Relaxed structures from a DFT study of Li on Al's site in GaAlAs2 (P-4m2)

They can include metastable forms and reference structures, such as a clean host or a free molecule. Learned potentials proposed many of the starting structures, and made any amorphous part.

A periodic cell (Al11As24Ga12Li, charge -2), relaxed in r2SCAN:
48
Lattice="-4.0142 -8.0284 -5.6691 4.0142 -8.0284 5.6691 -8.0284 4.0142 5.6691" pbc="T T T"
Al -5.987 -6.022 -2.884
Al -2.002 -10 -2.784
Li -2.002 -6.025 -2.815
As -2.016 -12.048 -1.443
As -6.008 -8.016 -1.417
As -2.006 -8.01 -1.439
As -6.004 -4.029 -1.433
As -1.997 -4.031 -1.44
Ga -0.029 -16.006 0.027
Ga -0.03 -12.103 0.028
Ga -0.056 -8.063 -0.015
Ga -8.028 -8.009 -0.006
Ga -3.957 -8.048 -0.013
Ga -7.992 -3.963 0.02
Ga -3.956 -3.983 -0.025
Ga -0.052 -3.967 -0.011
As 0.031 -14.057 1.445
As 0.011 -10.059 1.424
As -4.03 -10.048 1.436
As -8.029 -6.011 1.428
As -4.009 -6.015 1.411
As 0.002 -6.015 1.391
As -8.049 -2.006 1.437
As -4.005 -1.993 1.437
As 0.024 -1.982 1.437
Al -1.997 -10.052 2.831
Al -6.013 -6.026 2.835
Al -1.995 -6.014 2.813
Al 1.986 -6.021 2.824
Al -6.049 -1.994 2.791
Al -1.988 -1.984 2.833
Al 1.995 -10.071 2.881
Al -6.031 -10.045 2.857
As -2.004 -8.021 4.221
As 2.004 -8.025 4.221
As -6.04 -4.005 4.235
As -2.015 -4.006 4.24
As -6.036 -0.001 4.249
As -6.027 -12.049 4.266
As -6.028 -8.029 4.255
Ga -3.993 -8.081 5.687
Ga 0.003 -8.026 5.66
Ga -4.036 -4.024 5.666
Ga -0.001 -4.022 5.669
As -4.032 -6.032 7.09
As -0.02 -6.026 7.1
As -4.019 -2.005 7.086
Al -2.029 -6.017 8.514

A periodic cell (Al11As24Ga12Li), relaxed in r2SCAN with forces of up to 0.11 eV/Å left:
48
Lattice="-4.0142 -8.0284 -5.6691 4.0142 -8.0284 5.6691 -8.0284 4.0142 5.6691" pbc="T T T"
Al -6.014 -6.018 -2.897
As -2.023 -12.032 -1.43
As -6.023 -8.004 -1.414
As -2.017 -8.018 -1.376
As -6.02 -4.027 -1.425
As -2.009 -4.001 -1.367
Ga -0.024 -15.996 -0.005
Ga -0.031 -12.102 0.003
Ga -8.032 -8.012 -0.012
Ga -3.999 -8.03 0
Ga -0.028 -8.044 -0.007
Ga -8.002 -3.955 0.009
Ga -4.002 -3.992 -0.006
Ga -0.018 -3.981 -0.004
As -4.03 -10.051 1.439
As -0.009 -10.07 1.424
As -8.027 -6.002 1.431
As -4.031 -6.012 1.439
As -0.004 -6.014 1.422
As -4.011 -1.979 1.446
As 0.006 -1.961 1.438
As 0.017 -14.054 1.464
As -8.064 -2.004 1.47
Al 1.997 -10.078 2.823
Al -6.033 -10.038 2.844
Al -2.008 -10.045 2.827
Al -10.03 -5.969 2.835
Al -2.011 -6.01 2.82
Li -10.041 -1.989 2.816
Al -6.051 -1.999 2.791
Al -1.999 -1.984 2.835
Al -6.03 -6.026 2.851
As -2.014 -8.023 4.227
As 1.996 -8.034 4.233
As -2.023 -4.004 4.244
As -6.025 -12.044 4.268
As -6.032 -8.039 4.268
As -6.039 -4.002 4.251
As -6.032 0.008 4.255
Ga -0.011 -8.028 5.645
Ga -3.997 -8.09 5.673
Ga -4.034 -4.017 5.659
Ga -0.014 -4.011 5.655
As -4.027 -6.038 7.085
As -0.031 -6.022 7.091
As -4.019 -2.003 7.091
Al -2.031 -6.014 8.501
Al -6.033 -2 8.479

A periodic cell (Al11As24Ga12Li, atomic moments summing to 1.1 μB), relaxed in r2SCAN with forces of up to 0.11 eV/Å left:
48
Lattice="-4.0142 -8.0284 -5.6691 4.0142 -8.0284 5.6691 -8.0284 4.0142 5.6691" pbc="T T T"
Al -6.033 -6.017 -2.886
As -2.021 -12.041 -1.42
As -2.007 -8.056 -1.411
As -6.026 -8.016 -1.437
As -6.035 -4.012 -1.426
As -2.004 -3.981 -1.405
Ga -0.027 -16.007 0.028
Ga -0.03 -12.077 0.024
Ga -4.006 -8.033 -0.022
Ga -0.027 -8.037 -0.014
Ga -8.034 -3.987 0.021
Ga -4.01 -4.018 -0.026
As -0.017 -10.051 1.433
As -4.034 -10.04 1.427
As -8.024 -6.023 1.418
As -4.023 -6.026 1.415
As -0.009 -6.02 1.415
As -8.001 -2.002 1.444
As -3.989 -1.999 1.415
As 0.011 -1.985 1.42
As 0.007 -14.037 1.472
Al -2.026 -10.024 2.838
Al 1.987 -10.029 2.844
Al -10.029 -6.01 2.833
Al -6.025 -6.025 2.84
Al -2.015 -6.011 2.823
Al 1.994 -6.011 2.818
Li -10.026 -2.011 2.82
Al -6.012 -2.01 2.807
Al -1.989 -2 2.828
Al -6.035 -10.027 2.851
As -2.024 -8.015 4.248
As -6.026 -4.014 4.246
As -2.021 -4.008 4.241
As -6.02 0.001 4.244
As -6.038 -12.03 4.273
As -6.035 -8.027 4.27
As 1.991 -8.008 4.256
Ga -4.023 -8.044 5.697
Ga -0.018 -8.018 5.667
Ga -4.026 -4.01 5.666
Ga -0.017 -4.01 5.662
Ga -8.039 0.01 5.652
Ga -4.011 0.001 5.658
As -4.033 -6.014 7.1
As -0.044 -6.012 7.098
As -4.019 -2.004 7.092
Al -2.038 -6.008 8.52

A periodic cell (Al11As24Ga12Li, charge -1, atomic moments summing to 0.6 μB), relaxed in r2SCAN:
48
Lattice="-4.0142 -8.0284 -5.6691 4.0142 -8.0284 5.6691 -8.0284 4.0142 5.6691" pbc="T T T"
Al -6.005 -6.022 -2.896
Al -2.006 -9.992 -2.818
Li -2.012 -6.022 -2.836
As -2.024 -12.041 -1.442
As -6.021 -8.009 -1.42
As -2.017 -8.012 -1.406
As -6.016 -4.03 -1.436
As -2.008 -4.008 -1.399
Ga -0.027 -16.003 0.006
Ga -0.033 -12.105 0.006
Ga -0.042 -8.055 -0.014
Ga -3.987 -8.045 -0.006
Ga -8.001 -3.96 0.011
Ga -3.991 -3.995 -0.015
Ga -0.03 -3.979 -0.01
As 0.02 -14.054 1.448
As -4.031 -10.052 1.435
As -0.003 -10.068 1.415
As -8.032 -6.006 1.423
As -4.024 -6.018 1.421
As -0.005 -6.016 1.402
As -8.06 -2.001 1.446
As -4.009 -1.988 1.435
As 0.009 -1.971 1.432
Al 1.995 -10.074 2.835
Al -6.035 -10.042 2.846
Al -2.003 -10.049 2.825
Al -6.026 -6.026 2.838
Al -2.007 -6.014 2.813
Al 1.989 -6.019 2.81
Al -6.053 -1.998 2.785
Al -1.998 -1.985 2.833
As -2.011 -8.023 4.217
As 1.998 -8.034 4.223
As -6.043 -4.004 4.236
As -2.022 -4.008 4.236
As -6.035 0.005 4.243
As -6.029 -12.047 4.261
As -6.032 -8.034 4.253
Ga -0.008 -8.03 5.647
Ga -3.997 -8.083 5.672
Ga -4.038 -4.017 5.656
Ga -0.012 -4.017 5.658
Ga -4.021 0.016 5.656
As -4.029 -6.033 7.077
As -0.027 -6.025 7.086
As -4.02 -2.004 7.084
Al -2.031 -6.014 8.499

A periodic cell (Al23As48Ga24Li), relaxed in r2SCAN:
96
Lattice="8.0284 0 -11.3381 4.0142 12.0426 -5.6691 8.0284 4.0142 11.3381" pbc="T T T"
Al 10.058 10.038 -14.178
As 10.037 8.017 -12.76
As 10.042 12.056 -12.786
As 14.082 11.982 -12.748
Ga 12.055 12.091 -11.387
Ga 8.03 8.018 -11.333
Ga 12.035 8.028 -11.339
As 8.05 1.984 -9.906
As 8.037 5.999 -9.918
As 12.026 6.006 -9.9
As 8.03 10.038 -9.929
As 12.061 10.043 -9.942
As 16.057 14.06 -9.944
Li 10.053 2.011 -8.561
Al 6.026 6.018 -8.51
Al 10.013 5.999 -8.455
Al 6.022 10.047 -8.503
Al 10.038 10.045 -8.527
Al 14.057 10.043 -8.512
As 6.042 4.002 -7.114
As 10.051 3.958 -7.131
As 6.029 8.029 -7.099
As 10.04 8.039 -7.102
As 14.047 8.031 -7.092
As 6.024 12.041 -7.082
As 10.066 12.039 -7.123
As 14.064 12.048 -7.1
Ga 4.039 4.014 -5.687
Ga 8.077 4.063 -5.72
Ga 11.983 4.054 -5.698
Ga 4.018 8.039 -5.671
Ga 8.027 8.042 -5.672
Ga 12.033 8.037 -5.67
Ga 12.052 12.049 -5.679
Ga 16.067 12.042 -5.67
Ga 8.048 12.065 -5.679
As 4.026 2.012 -4.26
As 8.041 2.034 -4.279
As 4.016 6.019 -4.257
As 8.029 6.027 -4.25
As 4.026 10.044 -4.26
As 8.039 10.04 -4.256
As 12.045 10.049 -4.255
As 16.078 14.054 -4.252
As 12.046 6.038 -4.243
As 16.063 10.034 -4.248
As 12.082 14.049 -4.249
Al 10.038 2.008 -2.856
Al 2.015 1.997 -2.833
Al 6.03 2.015 -2.85
Al 2.009 6.003 -2.828
Al 6.015 6.015 -2.839
Al 10.034 6.03 -2.838
Al 14.045 6.024 -2.832
Al 6.024 10.033 -2.836
Al 10.036 10.041 -2.839
Al 14.048 10.036 -2.841
Al 14.08 14.045 -2.833
As 1.997 3.996 -1.407
As 6.021 4.002 -1.41
As 10.031 4.012 -1.434
As 14.036 3.999 -1.448
As 6.021 8 -1.41
As 10.027 8.033 -1.423
As 14.039 8.036 -1.43
As 10.051 12.043 -1.421
As 14.059 12.037 -1.419
Ga 3.985 3.991 0.03
Ga 8.03 4.013 0.001
Ga 12.043 4.018 -0.014
Ga 16.023 4.063 0.002
Ga 8.027 8.031 0.003
Ga 12.035 8.026 -0.009
Ga 16.021 7.978 0.024
Ga 8.026 12.048 -0.016
Ga 12.048 12.046 -0.002
As 4.084 1.968 1.412
As 8.017 6.017 1.426
As 12.015 6.021 1.412
As 8.046 10.029 1.43
As 12.053 10.034 1.415
As 12.046 14.054 1.416
Al 6.042 2.011 2.817
Al 6.009 6.019 2.837
Al 10.027 6.02 2.828
Al 14.062 6.031 2.757
Al 10.055 10.034 2.836
Al 10.022 14.045 2.812
As 10.037 4.012 4.244
As 10.044 8.026 4.244
As 10.042 12.044 4.24
As 6.011 4.01 4.252
Ga 8.02 4.019 5.66
Ga 12.053 4.023 5.651
Ga 8.034 8.026 5.666
As 8.032 6.023 7.092

A periodic cell (Al23As48Ga24Li, charge -1, atomic moments summing to 0.6 μB), relaxed in r2SCAN with forces of up to 0.12 eV/Å left:
96
Lattice="8.0284 0 -11.3381 4.0142 12.0426 -5.6691 8.0284 4.0142 11.3381" pbc="T T T"
Al 10.056 10.039 -14.177
As 10.034 8.024 -12.763
As 10.04 12.053 -12.776
As 14.073 12.001 -12.749
Ga 12.065 12.066 -11.371
Ga 8.031 8.013 -11.33
Ga 12.034 8.023 -11.332
As 8.05 1.997 -9.901
As 8.041 6.008 -9.912
As 12.021 6.013 -9.904
As 8.03 10.038 -9.922
As 12.048 10.041 -9.926
As 16.056 14.059 -9.939
Li 10.044 1.984 -8.53
Al 6.034 6.011 -8.504
Al 6.024 10.045 -8.498
Al 10.038 10.041 -8.512
Al 14.052 10.035 -8.505
Al 10.023 5.992 -8.448
As 6.038 4.002 -7.099
As 10.043 3.967 -7.119
As 6.024 8.027 -7.096
As 10.037 8.041 -7.094
As 14.048 8.025 -7.092
As 6.021 12.04 -7.079
As 10.051 12.046 -7.12
As 14.055 12.047 -7.094
Ga 4.025 0.003 -5.682
Ga 4.038 4.011 -5.677
Ga 11.983 4.049 -5.694
Ga 8.084 4.054 -5.706
Ga 4.02 8.039 -5.665
Ga 8.028 8.04 -5.667
Ga 12.035 8.035 -5.668
Ga 12.04 12.05 -5.68
Ga 16.066 12.044 -5.676
Ga 8.051 12.076 -5.668
As 4.018 2.008 -4.25
As 8.039 2.029 -4.268
As 4.027 10.048 -4.255
As 8.027 10.045 -4.253
As 12.038 10.05 -4.251
As 12.074 14.054 -4.25
As 4.014 6.021 -4.249
As 8.024 6.033 -4.241
As 12.046 6.039 -4.237
As 16.059 10.042 -4.246
As 16.072 14.053 -4.249
Al 6.035 2.015 -2.851
Al 10.041 2.008 -2.852
Al 2.012 2 -2.824
Al 2.008 6.003 -2.826
Al 6.021 6.017 -2.835
Al 10.033 6.029 -2.834
Al 14.046 6.026 -2.832
Al 6.024 10.036 -2.819
Al 10.027 10.044 -2.837
Al 14.043 10.035 -2.84
Al 14.07 14.05 -2.835
As 1.998 4.003 -1.406
As 6.016 4.008 -1.418
As 10.032 4.013 -1.426
As 14.041 4.003 -1.444
As 6.012 8.004 -1.412
As 10.031 8.036 -1.419
As 14.043 8.037 -1.43
As 10.04 12.047 -1.42
As 14.057 12.042 -1.422
Ga 4.004 3.978 0.03
Ga 8.025 4.016 -0.004
Ga 12.046 4.018 -0.011
Ga 16.028 4.067 0.011
Ga 8.023 8.03 0
Ga 12.041 8.03 -0.004
Ga 16.028 7.977 0.028
Ga 8.013 12.034 -0.009
Ga 12.041 12.044 -0.007
As 4.043 1.981 1.427
As 8.015 6.023 1.426
As 12.018 6.024 1.417
As 8.043 10.027 1.439
As 12.052 10.041 1.424
As 12.045 14.048 1.424
Al 6.024 2.006 2.804
Al 6.004 6.009 2.835
Al 10.025 6.017 2.828
Al 14.069 6.026 2.771
Al 10.05 10.026 2.842
Al 10.019 14.048 2.814
As 10.046 12.044 4.24
As 6.007 4.006 4.251
As 10.03 4.015 4.252
As 10.041 8.02 4.253
Ga 8.012 4.012 5.664
Ga 8.029 8.027 5.671
As 8.034 6.022 7.094

A periodic cell (Al23As48Ga24Li, charge -2), relaxed in r2SCAN:
96
Lattice="8.0284 0 -11.3381 4.0142 12.0426 -5.6691 8.0284 4.0142 11.3381" pbc="T T T"
Al 10.057 10.043 -14.163
As 10.055 12.055 -12.759
As 14.05 12.056 -12.778
As 10.039 8.029 -12.748
Ga 12.104 12.015 -11.358
Ga 8.033 8.012 -11.317
Ga 12.048 8.01 -11.312
Ga 8.049 12.045 -11.344
As 8.042 2.007 -9.894
As 8.04 6.003 -9.907
As 12.026 5.997 -9.908
As 8.025 10.038 -9.913
As 12.035 10.023 -9.903
As 16.049 14.046 -9.94
Li 10.035 2.002 -8.499
Al 6.033 6.018 -8.496
Al 10.038 10.039 -8.498
Al 14.05 10.024 -8.503
Al 6.021 10.051 -8.487
Al 10.034 6 -8.444
As 6.04 4.007 -7.092
As 10.034 3.997 -7.111
As 6.027 8.033 -7.082
As 10.029 8.049 -7.083
As 14.045 8.024 -7.078
As 6.02 12.046 -7.067
As 10.043 12.044 -7.104
As 14.057 12.043 -7.098
Ga 4.04 4.007 -5.668
Ga 8.089 4.042 -5.689
Ga 11.98 4.039 -5.69
Ga 4.02 8.046 -5.652
Ga 12.031 8.033 -5.657
Ga 16.059 12.045 -5.666
Ga 12.044 12.058 -5.679
Ga 8.035 8.051 -5.645
Ga 8.053 12.106 -5.643
As 8.032 2.006 -4.271
As 4.021 2.005 -4.237
As 4.011 6.021 -4.246
As 8.02 6.036 -4.236
As 12.051 6.03 -4.231
As 16.06 10.034 -4.24
As 4.029 10.055 -4.242
As 8.014 10.062 -4.239
As 12.034 10.054 -4.249
As 12.066 14.052 -4.237
As 16.078 14.057 -4.246
Al 10.033 2.009 -2.856
Al 2.013 2.007 -2.812
Al 6.047 2.009 -2.842
Al 2.011 6.01 -2.815
Al 6.024 6.022 -2.831
Al 10.033 6.037 -2.835
Al 14.045 6.032 -2.819
Al 14.039 10.049 -2.838
Al 6.021 10.058 -2.777
Al 10.021 10.053 -2.833
Al 14.07 14.051 -2.835
As 2.006 4.013 -1.399
As 6.027 4.019 -1.435
As 10.036 4.018 -1.432
As 14.043 4.001 -1.439
As 6.014 8.012 -1.414
As 10.026 8.041 -1.414
As 14.045 8.053 -1.428
As 14.052 12.049 -1.411
As 10.02 12.056 -1.419
Ga 4.04 3.954 0.025
Ga 8.027 4.005 -0.008
Ga 12.043 4.024 -0.009
Ga 16.03 4.072 0.024
Ga 8.017 8.027 0.012
Ga 12.039 8.026 0
Ga 16.034 7.973 0.029
Ga 7.968 12.016 -0.022
Ga 12.025 12.046 -0.004
As 4 2.009 1.446
As 8.012 6.011 1.426
As 12.019 6.021 1.43
As 8.042 10.028 1.444
As 12.048 10.036 1.426
As 12.043 14.053 1.426
Al 5.998 2.01 2.788
Al 6.001 6.01 2.841
Al 10.018 6.019 2.837
Al 14.073 6.024 2.787
Al 10.043 10.029 2.848
Al 10.013 14.046 2.815
As 6.003 4.005 4.251
As 10.038 4.013 4.254
As 10.045 8.024 4.261
As 10.04 12.046 4.252
Ga 8.011 4.016 5.662
Ga 8.029 8.021 5.678
As 8.031 6.017 7.106

A periodic cell (Al11As24Ga12Li, charge -1, net moment 1 μB), relaxed in HSE06 with forces of up to 0.12 eV/Å left:
48
Lattice="-4.0142 -8.0284 -5.6691 4.0142 -8.0284 5.6691 -8.0284 4.0142 5.6691" pbc="T T T"
Al -6.005 -6.022 -2.896
Al -2.006 -9.992 -2.818
Li -2.012 -6.022 -2.836
As -2.024 -12.041 -1.442
As -6.021 -8.009 -1.42
As -2.017 -8.012 -1.406
As -6.016 -4.03 -1.436
As -2.008 -4.008 -1.399
Ga -0.027 -16.003 0.006
Ga -0.033 -12.105 0.006
Ga -0.042 -8.055 -0.014
Ga -3.987 -8.045 -0.006
Ga -8.001 -3.96 0.011
Ga -3.991 -3.995 -0.015
Ga -0.03 -3.979 -0.01
As 0.02 -14.054 1.448
As -4.031 -10.052 1.435
As -0.003 -10.068 1.415
As -8.032 -6.006 1.423
As -4.024 -6.018 1.421
As -0.005 -6.016 1.402
As -8.06 -2.001 1.446
As -4.009 -1.988 1.435
As 0.009 -1.971 1.432
Al 1.995 -10.074 2.835
Al -6.035 -10.042 2.846
Al -2.003 -10.049 2.825
Al -6.026 -6.026 2.838
Al -2.007 -6.014 2.813
Al 1.989 -6.019 2.81
Al -6.053 -1.998 2.785
Al -1.998 -1.985 2.833
As -2.011 -8.023 4.217
As 1.998 -8.034 4.223
As -6.043 -4.004 4.236
As -2.022 -4.008 4.236
As -6.035 0.005 4.243
As -6.029 -12.047 4.261
As -6.032 -8.034 4.253
Ga -0.008 -8.03 5.647
Ga -3.997 -8.083 5.672
Ga -4.038 -4.017 5.656
Ga -0.012 -4.017 5.658
Ga -4.021 0.016 5.656
As -4.029 -6.033 7.077
As -0.027 -6.025 7.086
As -4.02 -2.004 7.084
Al -2.031 -6.014 8.499

A periodic cell (Al11As24Ga12Li, charge -2), relaxed in HSE06:
48
Lattice="-4.0142 -8.0284 -5.6691 4.0142 -8.0284 5.6691 -8.0284 4.0142 5.6691" pbc="T T T"
Al -5.987 -6.022 -2.884
Al -2.002 -10 -2.784
Li -2.002 -6.025 -2.815
As -2.016 -12.048 -1.443
As -6.008 -8.016 -1.417
As -2.006 -8.01 -1.439
As -6.004 -4.029 -1.433
As -1.997 -4.031 -1.44
Ga -0.029 -16.006 0.027
Ga -0.03 -12.103 0.028
Ga -0.056 -8.063 -0.015
Ga -8.028 -8.009 -0.006
Ga -3.957 -8.048 -0.013
Ga -7.992 -3.963 0.02
Ga -3.956 -3.983 -0.025
Ga -0.052 -3.967 -0.011
As 0.031 -14.057 1.445
As 0.011 -10.059 1.424
As -4.03 -10.048 1.436
As -8.029 -6.011 1.428
As -4.009 -6.015 1.411
As 0.002 -6.015 1.391
As -8.049 -2.006 1.437
As -4.005 -1.993 1.437
As 0.024 -1.982 1.437
Al -1.997 -10.052 2.831
Al -6.013 -6.026 2.835
Al -1.995 -6.014 2.813
Al 1.986 -6.021 2.824
Al -6.049 -1.994 2.791
Al -1.988 -1.984 2.833
Al 1.995 -10.071 2.881
Al -6.031 -10.045 2.857
As -2.004 -8.021 4.221
As 2.004 -8.025 4.221
As -6.04 -4.005 4.235
As -2.015 -4.006 4.24
As -6.036 -0.001 4.249
As -6.027 -12.049 4.266
As -6.028 -8.029 4.255
Ga -3.993 -8.081 5.687
Ga 0.003 -8.026 5.66
Ga -4.036 -4.024 5.666
Ga -0.001 -4.022 5.669
As -4.032 -6.032 7.09
As -0.02 -6.026 7.1
As -4.019 -2.005 7.086
Al -2.029 -6.017 8.514

A periodic cell (Al11As24Ga12Li, net moment 2 μB), relaxed in HSE06 with forces of up to 0.10 eV/Å left:
48
Lattice="-4.0142 -8.0284 -5.6691 4.0142 -8.0284 5.6691 -8.0284 4.0142 5.6691" pbc="T T T"
Al -6.038 -6.019 -2.894
As -2.025 -12.039 -1.426
As -2.003 -8.071 -1.399
As -6.025 -8.011 -1.441
As -6.037 -4.018 -1.434
As -2 -3.971 -1.395
Ga -0.03 -15.997 0.026
Ga -0.038 -12.083 0.021
Ga -4.015 -8.028 -0.016
Ga -0.017 -8.04 -0.007
Ga -8.038 -3.99 0.02
Ga -4.02 -4.019 -0.024
As -0.02 -10.061 1.431
As -4.033 -10.04 1.426
As -8.018 -6.023 1.416
As -4.025 -6.023 1.417
As -0.008 -6.02 1.413
As -7.992 -2.002 1.444
As -3.981 -2 1.413
As 0.009 -1.974 1.417
As 0.01 -14.035 1.479
Al -2.027 -10.024 2.84
Al 1.988 -10.028 2.833
Al -10.027 -6.012 2.819
Al -6.025 -6.024 2.846
Al -2.014 -6.01 2.824
Al 1.994 -6.013 2.818
Li -10.029 -2.014 2.825
Al -6.003 -2.012 2.81
Al -1.986 -1.998 2.832
Al -6.036 -10.026 2.852
As -2.024 -8.015 4.245
As -6.025 -4.011 4.248
As -2.02 -4.007 4.24
As -6.018 -0.003 4.242
As -6.04 -12.029 4.271
As -6.04 -8.028 4.271
As 1.99 -8.013 4.253
Ga -4.025 -8.041 5.693
Ga -0.018 -8.018 5.667
Ga -4.023 -4.01 5.67
Ga -0.017 -4.011 5.664
Ga -8.028 0.015 5.66
Ga -4.01 0.001 5.658
As -4.032 -6.017 7.098
As -0.052 -6.013 7.096
As -4.02 -2.002 7.092
Al -2.04 -6.008 8.523

A periodic cell (Al11As24Ga12Li), relaxed in HSE06:
48
Lattice="-4.0142 -8.0284 -5.6691 4.0142 -8.0284 5.6691 -8.0284 4.0142 5.6691" pbc="T T T"
Al -6.014 -6.016 -2.902
Li -2.028 -6.02 -2.842
As -2.022 -12.03 -1.435
As -6.017 -8.003 -1.417
As -6.021 -4.029 -1.431
As -2.019 -8.027 -1.348
As -2.014 -3.981 -1.338
Ga -0.021 -15.996 -0.012
Ga -0.032 -12.104 -0.002
Ga -8.031 -8.008 -0.016
Ga -4.006 -8.042 0.012
Ga -0.019 -8.047 -0.001
Ga -4.018 -3.993 0.001
Ga -0.007 -3.982 -0.003
Ga -7.996 -3.944 0.01
As -4.04 -10.06 1.449
As -0.006 -10.078 1.424
As -8.019 -5.997 1.429
As -4.032 -6.015 1.438
As 0 -6.011 1.416
As -4.018 -1.97 1.449
As 0.01 -1.952 1.442
As 0.015 -14.054 1.465
As -8.081 -1.997 1.477
Al -2.007 -10.046 2.825
Al -10.022 -5.959 2.829
Al -2.007 -6.016 2.817
Al -6.061 -1.998 2.783
Al -2.001 -1.985 2.832
Al -6.04 -10.038 2.852
Al -6.027 -6.026 2.859
As -2.016 -8.024 4.221
As 2.002 -8.043 4.225
As -6.041 -3.997 4.247
As -2.018 -4.006 4.235
As -6.033 0.009 4.25
As -6.023 -12.044 4.273
As -6.031 -8.04 4.272
Ga -0.012 -8.028 5.636
Ga -3.994 -8.094 5.675
Ga -4.03 -4.013 5.653
Ga -0.013 -4.012 5.654
As -4.022 -6.034 7.077
As -0.033 -6.024 7.089
As -4.017 -1.999 7.086
Al -6.026 -6.075 8.476
Al -2.032 -6.01 8.502
Al -6.029 -2.001 8.475

A periodic cell (Al11As24Ga12Li, charge -1, net moment 1 μB), relaxed in DD-RSH-CAM:
48
Lattice="-4.0142 -8.0284 -5.6691 4.0142 -8.0284 5.6691 -8.0284 4.0142 5.6691" pbc="T T T"
Al -6.009 -6.027 -2.906
Al -2.001 -9.987 -2.819
Li -2.011 -6.017 -2.839
As -2.024 -12.038 -1.452
As -6.014 -4.041 -1.45
As -6.02 -8.006 -1.428
As -2.018 -8.007 -1.408
As -2.009 -4.006 -1.395
Ga -0.029 -15.999 0.001
Ga -0.035 -12.107 0.004
Ga -0.039 -8.058 -0.013
Ga -8.036 -8.009 -0.013
Ga -3.992 -8.049 -0.002
Ga -7.997 -3.953 0.007
Ga -4 -3.991 -0.011
Ga -0.023 -3.977 -0.006
As -4.035 -10.055 1.447
As -0.004 -10.074 1.42
As -8.032 -5.998 1.422
As -4.03 -6.018 1.422
As 0 -6.017 1.402
As -4.001 -1.985 1.446
As 0.015 -1.963 1.436
As 0.024 -14.054 1.458
As -8.063 -2.001 1.459
Al -2.004 -10.051 2.829
Al 1.996 -10.078 2.829
Al -6.031 -6.025 2.841
Al -2.007 -6.01 2.807
Al -6.051 -1.999 2.782
Al -1.99 -1.986 2.837
Al -6.038 -10.042 2.854
As -2.009 -8.017 4.204
As 1.995 -8.04 4.214
As -6.043 -4.001 4.23
As -2.021 -4.009 4.232
As -6.036 0 4.235
As -6.025 -12.049 4.26
As -6.03 -8.031 4.253
Ga -0.01 -8.03 5.648
Ga -3.992 -8.09 5.671
Ga -4.038 -4.019 5.658
Ga -0.009 -4.018 5.661
As -4.032 -6.04 7.076
As -0.039 -6.027 7.094
As -4.019 -2.002 7.087
Al -2.04 -6.016 8.504
Al -6.036 -2.006 8.481

A periodic cell (Al11As24Ga12Li, charge -2), relaxed in DD-RSH-CAM:
48
Lattice="-4.0142 -8.0284 -5.6691 4.0142 -8.0284 5.6691 -8.0284 4.0142 5.6691" pbc="T T T"
Al -5.991 -6.026 -2.9
Al -1.998 -10.003 -2.776
Li -2.001 -6.023 -2.816
As -2.019 -12.054 -1.448
As -6.009 -8.006 -1.423
As -2.007 -8.005 -1.447
As -5.995 -4.044 -1.446
As -1.998 -4.035 -1.447
Ga -0.035 -16.005 0.024
Ga -0.033 -12.104 0.027
Ga -3.959 -8.057 -0.013
Ga -0.057 -8.07 -0.014
Ga -8.032 -8.008 -0.008
Ga -7.983 -3.959 0.015
Ga -3.955 -3.977 -0.023
Ga -0.055 -3.959 -0.007
As 0.017 -10.065 1.434
As -8.032 -6.005 1.428
As -4.017 -6.017 1.405
As 0.001 -6.015 1.386
As -8.051 -2.007 1.449
As 0.033 -1.974 1.448
As 0.036 -14.058 1.45
As -4.028 -10.047 1.455
As -3.996 -1.993 1.453
Al -1.991 -10.054 2.838
Al -6.016 -6.025 2.834
Al -1.999 -6.012 2.802
Al 1.986 -6.02 2.817
Al -6.046 -1.995 2.791
Al -1.98 -1.983 2.841
Al 1.997 -10.069 2.888
Al -6.032 -10.046 2.865
As -2.002 -8.013 4.21
As 1.997 -8.018 4.215
As -6.041 -4.005 4.231
As -2.013 -4.013 4.233
As -6.043 0 4.244
As -6.025 -12.052 4.269
As -6.026 -8.026 4.256
Ga -3.987 -8.085 5.686
Ga 0 -8.032 5.663
Ga -4.034 -4.024 5.666
Ga -0.001 -4.016 5.673
As -4.04 -6.037 7.091
As -0.032 -6.026 7.101
As -4.015 -2.003 7.091
Al -2.037 -6.016 8.512

A periodic cell (Al11As24Ga12Li, net moment 2 μB), relaxed in DD-RSH-CAM:
48
Lattice="-4.0142 -8.0284 -5.6691 4.0142 -8.0284 5.6691 -8.0284 4.0142 5.6691" pbc="T T T"
Al -6.04 -6.019 -2.893
As -2.023 -12.04 -1.431
As -2.004 -8.068 -1.412
As -6.025 -8.011 -1.447
As -6.039 -4.018 -1.439
As -2.001 -3.974 -1.407
Ga -0.029 -15.997 0.027
Ga -0.036 -12.083 0.023
Ga -4.013 -8.027 -0.019
Ga -0.018 -8.039 -0.009
Ga -8.038 -3.988 0.022
Ga -4.02 -4.02 -0.027
As -0.02 -10.059 1.437
As -4.034 -10.039 1.432
As -8.018 -6.022 1.421
As -4.026 -6.022 1.422
As -0.009 -6.02 1.417
As -3.98 -2.002 1.419
As 0.011 -1.976 1.422
As 0.011 -14.036 1.491
As -7.995 -2.002 1.456
Al -2.027 -10.024 2.84
Al 1.987 -10.027 2.835
Al -10.026 -6.013 2.82
Al -6.025 -6.024 2.847
Al -2.014 -6.01 2.824
Al 1.994 -6.013 2.818
Li -10.029 -2.014 2.825
Al -6.001 -2.012 2.81
Al -1.985 -1.999 2.832
Al -6.036 -10.026 2.852
As -2.025 -8.014 4.24
As 1.991 -8.012 4.248
As -6.025 -4.011 4.243
As -2.019 -4.008 4.235
As -6.018 -0.003 4.236
As -6.04 -12.028 4.267
As -6.039 -8.028 4.267
Ga -4.026 -8.043 5.695
Ga -0.018 -8.019 5.667
Ga -4.023 -4.01 5.669
Ga -0.016 -4.01 5.663
Ga -8.03 0.014 5.656
Ga -4.01 0.001 5.658
As -4.033 -6.017 7.103
As -0.054 -6.013 7.102
As -4.02 -2.002 7.097
Al -2.042 -6.008 8.524
